Computed values

| Compound | Symmetry | Case | Theory | Remark | Result |
|---|---|---|---|---|---|
| α-Al2O3 | R-3c | Li on Al's site, charge -1, spin 1/2, about C1 symmetry, nucleus: O with 3 Al at 1.80 to 1.86 Å and 1 Li at 2.23 Å, 2.69 Å from the atom with the most spin | r²SCAN on HSE06 geometries | in a test radical the isotropic part was over 25% off the all-electron value | isotropic ¹⁷O hyperfine constant A_iso -4.81 MHz; axial component of the ¹⁷O hyperfine tensor, (A∥ − A_iso)/2 -5.85 MHz |
| hafnium orthosilicate (HfSiO4) | I41/amd | fluorine substitutional on oxygen adjacent to an oxygen vacancy, charge 0, spin 1/2, about Cs symmetry, nucleus: O with 1 Si at 1.63 Å and 2 Hf at 2.13 to 2.24 Å, 2.97 Å from the atom with the most spin | PBEsol on HSE06 geometries | this charge is never the stable one | isotropic ¹⁷O hyperfine constant A_iso -7.70 MHz; axial component of the ¹⁷O hyperfine tensor, (A∥ − A_iso)/2 -1.24 MHz; Voronoi atomic spin population ρ 0.013 electrons |
| monoclinic zirconium dioxide | - | germanium substitutional on zirconium adjacent to a niobium substitutional on zirconium, charge -2, spin 1/2, about C1 symmetry, nucleus: O with 1 Nb at 2.02 Å and 2 Zr at 2.11 to 2.16 Å, 2.02 Å from the atom with the most spin | DD-PBE0 on HSE06 geometries | - | isotropic ¹⁷O hyperfine constant A_iso 3.30 MHz; axial component of the ¹⁷O hyperfine tensor, (A∥ − A_iso)/2 -3.92 MHz; Voronoi atomic spin population ρ 0.032 electrons |
| monoclinic hafnia | P21/c | tin substitutional on hafnium adjacent to lithium at an interstitial site, charge 0, spin 1/2, about C1 symmetry, nucleus: O with 3 Hf at 2.15 to 2.23 Å and 1 Sn at 2.17 Å, 2.17 Å from the atom with the most spin | HSE | this charge is never the stable one | isotropic ¹⁷O hyperfine constant A_iso -58.9 MHz; axial component of the ¹⁷O hyperfine tensor, (A∥ − A_iso)/2 -10.5 MHz; ¹⁷O NQCC -1.29 MHz; asymmetry parameter of the electric-field-gradient (EFG) tensor 0.57; Voronoi atomic spin population ρ 0.073 electrons; local s-channel spin population (PAW-sphere projection) 0.007 electrons |
| quartz-type germania | - | hafnium substitutional on germanium adjacent to a silicon substitutional on germanium, charge +1, spin 1/2, about C1 symmetry, nucleus: O with 1 Si at 1.69 Å and 1 Hf at 2.10 Å, with the most spin | r²SCAN on HSE06 geometries | HSE06, which gave the structure, may spread the hole too far; in a test radical the isotropic part was over 25% off the all-electron value | isotropic ¹⁷O hyperfine constant A_iso -67.4 MHz; axial component of the ¹⁷O hyperfine tensor, (A∥ − A_iso)/2 -87.8 MHz |
| MgO | Fm-3m | B on Mg's site next to N on O's site, charge -1, spin 1/2, about Cs symmetry, nucleus: O with 6 Mg at 2.02 to 2.12 Å, 4.02 Å from the atom with the most spin | r²SCAN on HSE06 geometries | this charge is never the stable one; in a test radical the isotropic part was over 25% off the all-electron value | isotropic ¹⁷O hyperfine constant A_iso -8.61 MHz; axial component of the ¹⁷O hyperfine tensor, (A∥ − A_iso)/2 -0.57 MHz |
| HfZrO4 | Pc | Au on Hf's site, polar orthorhombic phase, Hf and Zr in alternate (001) planes, charge -2, spin 1/2, about C1 symmetry, nucleus: O with 1 Hf at 2.01 Å, 1 Zr at 2.10 Å and 1 Au at 2.16 Å, 2.16 Å from the atom with the most spin | r²SCAN on HSE06 geometries | in a test radical the isotropic part was over 25% off the all-electron value | isotropic ¹⁷O hyperfine constant A_iso -74.1 MHz; axial component of the ¹⁷O hyperfine tensor, (A∥ − A_iso)/2 -19.0 MHz |
| alpha-quartz silicon dioxide | P3221 | magnesium substitutional on silicon adjacent to lithium at an interstitial site, charge +1, spin 1, about C2 symmetry, nucleus: O with 2 Si at 1.59 to 1.64 Å, 2.52 Å from the atom with the most spin, mean of 2 alike | PBEsol on HSE06 geometries | the ground state is unsure | isotropic ¹⁷O hyperfine constant A_iso -0.30 MHz; axial component of the ¹⁷O hyperfine tensor, (A∥ − A_iso)/2 -6.36 MHz; ¹⁷O NQCC -4.69 MHz; Voronoi atomic spin population ρ 0.075 electrons |